DFT results

Task: estimate the PBEsol result for CuCr4AlSe8 (space group F-43m) (-2% uniaxial strain along [110]).
Answer: net magnetic moment 0.85 μB/atom

Task: estimate the PBEsol result for Eu2Zn7Al (space group P-4m2).
Answer: net magnetic moment 1.38 μB/atom

Task: estimate the optB86b-vdW result for VPd2Cu (space group Fmmm).
Answer: net magnetic moment 0.00 μB/atom

Task: estimate the HSE06 result for VF3 (space group Pm-3m) (spins 90° spiral).
Answer: net magnetic moment 0.00 μB/atom

Q: What does r2SCAN give for SrCaFeGeO6 (space group P4_2/mmc)?
A: The net magnetic moment is 0.40 μB/atom.

Task: estimate the PBEsol result for La3FeGaS7 (space group P6_3) (ferromagnetic) (remark: doubtful: the run may have ended in a false, metastable or unconverged electronic or spin state).
Answer: net magnetic moment 0.00 μB/atom

Q: What does PBEsol+SOC give for V2IrNi2Si4 (space group P3m1)?
A: The net magnetic moment is 0.17 μB/atom.

Task: estimate the HSE06 result for Mn2SeTe (space group Pmmn) (remark: not the ground state).
Answer: net magnetic moment 2.50 μB/atom

Q: What does PBEsol give for NaLi2MoF6 (space group R-3)?
A: The net magnetic moment is 0.30 μB/atom.

Task: estimate the PBEsol result for MnCuZn6 (space group Fm-3m) (remark: not the ground state).
Answer: net magnetic moment 0.25 μB/atom

Q: What does OFR2 give for Co3Al2 (space group P4/mmm) (+0.5% equibiaxial strain in (001))?
A: The net magnetic moment is 0.44 μB/atom.

Q: What does r2SCAN give for ScRhNiSn (space group I-4m2) (keeping the ScRhPtSn lattice)?
A: The net magnetic moment is 0.00 μB/atom.

Task: estimate the LDA result for cobaltous fluoride (CoF2) (space group Pa-3) (all spins aligned parallel).
Answer: net magnetic moment 1.00 μB/atom

Q: What does r2SCAN give for FeRhPdGa (space group F-43m)?
A: The net magnetic moment is 0.91 μB/atom.

Task: estimate the PBEsol result for VO2 (space group Fm-3m) (on the lattice of WO2).
Answer: net magnetic moment 0.33 μB/atom

Q: What does HSE06+D3(BJ) give for CuSiO3 (space group Pmma) (-2.4% biaxial strain in the (001) plane, other dimensions held) (remark: not the ground state)?
A: The net magnetic moment is 0.20 μB/atom.